DFT results

| crystal | case | method | remark | result |
|---|---|---|---|---|
| (V + N)-doped rutile TiO2 (8-f.u. cell, 1 Ti replaced with V, 1 O replaced with N) | lowest-energy config. found, zero-stress cell, s.g. Cm, ideal-rutile axes a ≤ b, monodomain, const. strain, 0 K | r2SCAN+rVV10 with PBEsol's Born charges and ε∞ | this method missed its lab check; the cell is polar, so this may be a frozen ferroelectric's response; undoped rutile TiO2 comes out much too soft | dielectric constant along c between fields of ±1 MV/cm 182; induced polarization at 1 MV/cm in the stiffer direction along the c axis 15.27 μC cm⁻²; electrostatic energy density stored under a c-axis field of 1 MV/cm in the stiffer sense 7.24 J/cm³; ΔP_c at 1 MV/cm (E ∥ c, softer sense) 16.85 μC cm⁻²; stored energy density at 1 MV/cm along c (softer field polarity) 8.19 J/cm³ |
| Ca-substituted BaTiO3 perovskite (1 Ca replacing Ti, 1 O vacancy, 8-f.u. cell) | most stable configuration found, fully relaxed, P1 symmetry, pseudocubic a ≤ b ≤ c, clamped single-domain values at 0 K | PBEsol | the same calculation in r2SCAN+rVV10 missed its lab check; a lower form of the perovskite cell exists; functionals give different space groups; seems to include a switch that may be irreversible; the cell is polar, so this may be a frozen ferroelectric's response | secant permittivity along a between ±1 MV/cm 138; induced polarization along the a axis at 1 MV/cm for the stiffer field polarity 10.35 μC cm⁻²; stored energy density ∫E dP from 0 to 1 MV/cm along a, in the stiffer sense 3.46 J/cm³; P_ind at 1 MV/cm along the more polarizable of +a and −a 13.98 μC cm⁻²; energy storage density at 1 MV/cm along the a axis, in the softer sense 3.65 J/cm³ |
| Ti-site-substituted SrTiO3 in the perovskite structure (1 Hf per 4 f.u.) | (111) film at -2% biaxial strain, space group P1, pseudocubic axes a ≤ b ≤ c, single domain at 0 K and fixed strain | LDA | the same calculation in r2SCAN+rVV10 missed its lab check; for one orientation of the dopants; seems to include a switch that may be irreversible; the cell is polar, so this may be a frozen ferroelectric's response; omits the quantum motion that keeps real SrTiO3 non-polar | out-of-plane differential permittivity averaged over fields from −1 to +1 MV/cm 161; out-of-plane ΔP at 1 MV/cm (stiffer polarity) 10.01 μC cm⁻²; out-of-plane energy storage density at 1 MV/cm (stiffer polarity) 4.27 J/cm³ |
| Al-doped SrTiO3 perovskite with 1 Al on Ti sites and 1 interstitial hydrogen per 4 f.u. | most stable configuration found, fully relaxed, P1 symmetry, pseudocubic a ≤ b ≤ c, clamped single-domain values at 0 K | r2SCAN+rVV10 with PBEsol's Born charges and ε∞ | this method missed its lab check; seems to include a switch that may be irreversible; the cell is polar, so this may be a frozen ferroelectric's response; omits the quantum motion that keeps real SrTiO3 non-polar | dielectric constant along b between fields of ±1 MV/cm 127; electric-field-induced polarisation at 1 MV/cm along the stiffer of +b and −b 8.78 μC cm⁻²; stored energy density U under an electric field of 1 MV/cm in the less polarizable sense along b 3.25 J/cm³; P_ind along b at 1 MV/cm (softer field polarity) 13.56 μC cm⁻²; stored energy density ∫E dP from 0 to 1 MV/cm along b, on the softer side of the P–E curve 3.75 J/cm³ |
| anatase TiO2:Ca,H (1 Ca replacing Ti, 2 interstitial H, 16-formula-unit cell) | lowest-energy configuration found, relaxed to zero stress, space group C2, parent anatase axes with a ≤ b, single domain at 0 K and constant strain | LDA | the same calculation in r2SCAN+rVV10 missed its lab check | dielectric constant along b between fields of ±1 MV/cm 43.3; induced polarization ΔP along b at E = 1 MV/cm 3.75 μC cm⁻²; charged energy density for a b-axis field of 1 MV/cm 1.87 J/cm³ |
| rutile-structured TiO2 | monodomain P42/mnm phase in a (001) film, in-plane lattice taken 50% of the way from unstrained to that of RuO2, ideal rutile axes a ≤ b, fixed cell at 0 K | PBEsol | the same calculation in r2SCAN+rVV10 missed its lab check; undoped rutile TiO2 comes out much too soft | out-of-plane differential permittivity averaged over fields from −1 to +1 MV/cm 340; P(1 MV/cm) − P(0) along the film normal 30.05 μC cm⁻²; out-of-plane energy storage density at 1 MV/cm 11.95 J/cm³ |
| rutile TiO2:Ga (3 Ga_Ti + 1 Ga_i per 16 f.u.) | most stable configuration found, fully relaxed cell, P1 symmetry, parent rutile axes a ≤ b, monodomain response at 0 K and fixed strain | PBEsol | the same calculation in r2SCAN+rVV10 missed its lab check; the rutile cell can't hold a distortion that may lower it; undoped rutile TiO2 comes out much too soft | dielectric constant along c between fields of ±1 MV/cm 55.1; induced polarization at 1 MV/cm in the stiffer direction along the c axis 4.72 μC cm⁻²; electrostatic energy density stored under a c-axis field of 1 MV/cm in the stiffer sense 2.35 J/cm³; ΔP_c at 1 MV/cm (E ∥ c, softer sense) 4.85 μC cm⁻²; stored energy density at 1 MV/cm along c (softer field polarity) 2.43 J/cm³ |
| perovskite BaTiO3 with 2 Ga for Ti and 1 O vacancy in 8 formula units | lowest arrangement found, stress-free, space group P4mm, pseudocubic axes a ≤ b ≤ c, single domain at 0 K and fixed strain | r2SCAN+rVV10 with PBEsol's Born charges and ε∞ | this method missed its lab check; the cell is polar, so this may be a frozen ferroelectric's response | dielectric constant along b between fields of ±1 MV/cm 116; induced polarization ΔP along b at E = 1 MV/cm 10.23 μC cm⁻²; charged energy density for a b-axis field of 1 MV/cm 3.29 J/cm³ |
| rutile TiO2 with 4 interstitial H and 1 Ti vacancy in 8 formula units | most stable configuration found, fully relaxed cell, P1 symmetry, parent rutile axes a ≤ b, monodomain response at 0 K and fixed strain | PBEsol | the same calculation in r2SCAN+rVV10 missed its lab check; the cell is polar, so this may be a frozen ferroelectric's response; undoped rutile TiO2 comes out much too soft | dielectric constant along b between fields of ±1 MV/cm 90.7; electric-field-induced polarisation at 1 MV/cm along the stiffer of +b and −b 6.47 μC cm⁻²; stored energy density U under an electric field of 1 MV/cm in the less polarizable sense along b 3.10 J/cm³; P_ind along b at 1 MV/cm (softer field polarity) 9.41 μC cm⁻²; stored energy density ∫E dP from 0 to 1 MV/cm along b, on the softer side of the P–E curve 5.13 J/cm³ |
| RP-structured Sr4Ti3O10 | (001) film at -3% biaxial strain, space group Cmce, the ideal Ruddlesden-Popper cell's axes a ≤ b, single domain at 0 K and fixed strain | LDA | the same calculation in r2SCAN+rVV10 missed its lab check; the Ruddlesden-Popper cell can't hold tilts that may lower it | out-of-plane differential permittivity averaged over fields from −1 to +1 MV/cm 53.8; P(1 MV/cm) − P(0) along the film normal 4.68 μC cm⁻²; out-of-plane energy storage density at 1 MV/cm 2.32 J/cm³ |
| LaAlO3 (perovskite) | (001) film, 0% epitaxial strain, P-1 phase, pseudocubic a ≤ b, monodomain, at constant strain and T = 0 K | PBEsol | not checked against measurements; its symmetry isn't settled | out-of-plane differential permittivity averaged over fields from −1 to +1 MV/cm 27.0; P(1 MV/cm) − P(0) along the film normal 2.30 μC cm⁻²; out-of-plane energy storage density at 1 MV/cm 1.15 J/cm³ |
| a (001) superlattice of perovskite SrTiO3 and CaTiO3 | 1 and 1 cation planes in turn, stress-free, space group Pmc21, pseudocubic axes a ≤ b, single domain at 0 K and fixed strain | PBEsol | the same calculation in r2SCAN+rVV10 missed its lab check; the cell is polar, so this may be a frozen ferroelectric's response; omits the quantum motion that keeps real SrTiO3 non-polar | k value normal to the layers between fields of ±1 MV/cm 201; field-induced out-of-plane polarization at 1 MV/cm 17.69 μC cm⁻²; energy storage density at 1 MV/cm perpendicular to the layers 6.26 J/cm³ |
| Y/F co-doped SrTiO3 perovskite (1 Y replacing Ti and 1 F replacing O per 4 f.u.) | most stable configuration found, fully relaxed, P1 symmetry, pseudocubic a ≤ b ≤ c, clamped single-domain values at 0 K | PBEsol | the same calculation in r2SCAN+rVV10 missed its lab check; the field probably drives it into or near another form; the cell is polar, so this may be a frozen ferroelectric's response; omits the quantum motion that keeps real SrTiO3 non-polar | secant permittivity along a between ±1 MV/cm 106; induced polarization along the a axis at 1 MV/cm for the stiffer field polarity 5.20 μC cm⁻²; stored energy density ∫E dP from 0 to 1 MV/cm along a, in the stiffer sense 2.36 J/cm³; P_ind at 1 MV/cm along the more polarizable of +a and −a 13.47 μC cm⁻²; energy storage density at 1 MV/cm along the a axis, in the softer sense 6.91 J/cm³ |
| Y-substituted SrTiO3 perovskite (2 Y replacing Ti, 1 O vacancy, 4-f.u. cell) | stress-free Pm cell, most stable ordering found, pseudocubic frame with a ≤ b ≤ c, single-domain state at 0 K, strain held fixed | PBEsol | the same calculation in r2SCAN+rVV10 missed its lab check; omits the quantum motion that keeps real SrTiO3 non-polar | secant permittivity along a between ±1 MV/cm 25.3; induced polarization along the a axis at 1 MV/cm for the stiffer field polarity 2.15 μC cm⁻²; stored energy density ∫E dP from 0 to 1 MV/cm along a, in the stiffer sense 1.07 J/cm³; P_ind at 1 MV/cm along the more polarizable of +a and −a 2.15 μC cm⁻²; energy storage density at 1 MV/cm along the a axis, in the softer sense 1.08 J/cm³ |
| Hf-site co-substituted SrHfO3 perovskite (1 Al + 1 Nb, 8-f.u. cell) | lowest arrangement found, stress-free, space group P-1, pseudocubic axes a ≤ b ≤ c, single domain at 0 K and fixed strain | r2SCAN+rVV10 with PBEsol's Born charges and ε∞ | not checked against measurements | dielectric constant along c between fields of ±1 MV/cm 37.9; change in c-axis polarization from 0 to 1 MV/cm 3.27 μC cm⁻²; energy-storage density W at E = 1 MV/cm (E ∥ c) 1.62 J/cm³ |
| anatase TiO2 supercell of 8 formula units with 1 Lu and 1 Ta substituting for Ti | lowest-energy configuration found, relaxed to zero stress, space group P2, parent anatase axes with a ≤ b, single domain at 0 K and constant strain | r2SCAN+rVV10 with PBEsol's Born charges and ε∞ | this method missed its lab check; functionals disagree on whether it's polar; seems to include a switch that may be irreversible; the cell is polar, so this may be a frozen ferroelectric's response; its symmetry isn't settled | dielectric constant along b between fields of ±1 MV/cm 102; electric-field-induced polarisation at 1 MV/cm along the stiffer of +b and −b 5.23 μC cm⁻²; stored energy density U under an electric field of 1 MV/cm in the less polarizable sense along b 2.54 J/cm³; P_ind along b at 1 MV/cm (softer field polarity) 12.73 μC cm⁻²; stored energy density ∫E dP from 0 to 1 MV/cm along b, on the softer side of the P–E curve 2.93 J/cm³ |
| Ti-site-substituted SrTiO3 in the perovskite structure (5 Hf per 8 f.u.) | 1 SQS cell, unstressed, sp. gr. P1, a_pc ≤ b_pc ≤ c_pc, monodomain, 0 K, const. strain | LDA | not checked against measurements; the cell is polar, so this may be a frozen ferroelectric's response; omits the quantum motion that keeps real SrTiO3 non-polar | dielectric constant along c between fields of ±1 MV/cm 50.3; induced polarization at 1 MV/cm in the stiffer direction along the c axis 4.34 μC cm⁻²; electrostatic energy density stored under a c-axis field of 1 MV/cm in the stiffer sense 2.15 J/cm³; ΔP_c at 1 MV/cm (E ∥ c, softer sense) 4.39 μC cm⁻²; stored energy density at 1 MV/cm along c (softer field polarity) 2.19 J/cm³ |
| rutile TiO2:Sc (3 Sc_Ti + 1 Sc_i per 12 f.u.) | most stable configuration found, fully relaxed cell, P1 symmetry, parent rutile axes a ≤ b, monodomain response at 0 K and fixed strain | PBEsol | the same calculation in r2SCAN+rVV10 missed its lab check; the rutile cell can't hold a distortion that may lower it; undoped rutile TiO2 comes out much too soft | dielectric constant along c between fields of ±1 MV/cm 78.6; induced polarization at 1 MV/cm in the stiffer direction along the c axis 6.65 μC cm⁻²; electrostatic energy density stored under a c-axis field of 1 MV/cm in the stiffer sense 3.29 J/cm³; ΔP_c at 1 MV/cm (E ∥ c, softer sense) 7.09 μC cm⁻²; stored energy density at 1 MV/cm along c (softer field polarity) 3.56 J/cm³ |
| oxygen-deficient Al-doped rutile TiO2 (2 Ti-site Al and 1 O vacancy in 16 f.u.) | pseudomorphic (110) film on SnO2, lowest-energy arrangement identified, space group P1, parent rutile axes, a ≤ b, single-domain constant-strain response at 0 K | LDA | the same calculation in r2SCAN+rVV10 missed its lab check; the rutile cell can't hold a distortion that may lower it; for one orientation of the dopants; the cell is polar, so this may be a frozen ferroelectric's response; undoped rutile TiO2 comes out much too soft | out-of-plane differential permittivity averaged over fields from −1 to +1 MV/cm 35.7; out-of-plane ΔP at 1 MV/cm (stiffer polarity) 3.02 μC cm⁻²; out-of-plane energy storage density at 1 MV/cm (stiffer polarity) 1.50 J/cm³ |
| Sr-site-substituted SrZrO3 in the perovskite structure (4 Ba per 8 f.u.) | one quasi-random cell, stress-free, space group Pmm2, pseudocubic axes a ≤ b ≤ c, single domain at 0 K and fixed strain | LDA | not checked against measurements; its symmetry isn't settled | secant permittivity along a between ±1 MV/cm 61.8; dielectric polarisation induced along a by a 1 MV cm⁻¹ field 5.38 μC cm⁻²; a-axis stored energy density U at 1 MV/cm 2.43 J/cm³ |
| La/Sc co-doped CaTiO3 perovskite (2 La replacing Ca and 2 Sc replacing Ti per 8 f.u.) | 1 SQS cell, unstressed, sp. gr. P1, a_pc ≤ b_pc ≤ c_pc, monodomain, 0 K, const. strain | PBEsol | the same calculation in r2SCAN+rVV10 missed its lab check; the perovskite cell's tilts and polarity may come from its cation order; functionals disagree on how polar it is; seems to include a switch that may be irreversible; the cell is polar, so this may be a frozen ferroelectric's response; r2SCAN+rVV10 overestimates undoped CaTiO3's permittivity | secant permittivity along a between ±1 MV/cm 186; induced polarization along the a axis at 1 MV/cm for the stiffer field polarity 9.20 μC cm⁻²; stored energy density ∫E dP from 0 to 1 MV/cm along a, in the stiffer sense 3.73 J/cm³; P_ind at 1 MV/cm along the more polarizable of +a and −a 23.60 μC cm⁻²; energy storage density at 1 MV/cm along the a axis, in the softer sense 4.04 J/cm³ |
| SrHfO3 (perovskite) | coherent (001) layer, biaxial misfit strain u_m = +2%, single Pnma domain, pseudo-cubic axes ordered a ≤ b, strain-clamped response at 0 K | LDA | not checked against measurements | out-of-plane differential permittivity averaged over fields from −1 to +1 MV/cm 26.2; P(1 MV/cm) − P(0) along the film normal 2.24 μC cm⁻²; out-of-plane energy storage density at 1 MV/cm 1.12 J/cm³ |
| rock-salt-structured MgO with Mg-site Be substitution (6 in 16 f.u.) | 1 SQS cell, unstressed, sp. gr. P1, a_pc ≤ b_pc ≤ c_pc, monodomain, 0 K, const. strain | PBEsol | not checked against measurements; the rock-salt cell is probably only metastable; the rock-salt cell is far from its ideal form; r2SCAN+rVV10 misses the rise in permittivity seen in real (Be,Mg)O films | dielectric constant along b between fields of ±1 MV/cm 12.2; electric-field-induced polarisation at 1 MV/cm along the stiffer of +b and −b 0.99 μC cm⁻²; stored energy density U under an electric field of 1 MV/cm in the less polarizable sense along b 0.50 J/cm³; P_ind along b at 1 MV/cm (softer field polarity) 1.00 μC cm⁻²; stored energy density ∫E dP from 0 to 1 MV/cm along b, on the softer side of the P–E curve 0.50 J/cm³ |
| rutile-phase TiO2 containing 1 Bi in place of Ti and 1 F in place of O per 8 formula units | lowest-energy config. found, zero-stress cell, s.g. Cm, ideal-rutile axes a ≤ b, monodomain, const. strain, 0 K | LDA | the same calculation in r2SCAN+rVV10 missed its lab check; undoped rutile TiO2 comes out much too soft | dielectric constant along c between fields of ±1 MV/cm 65.5; induced polarization at 1 MV/cm in the stiffer direction along the c axis 5.66 μC cm⁻²; electrostatic energy density stored under a c-axis field of 1 MV/cm in the stiffer sense 2.82 J/cm³; ΔP_c at 1 MV/cm (E ∥ c, softer sense) 5.76 μC cm⁻²; stored energy density at 1 MV/cm along c (softer field polarity) 2.89 J/cm³ |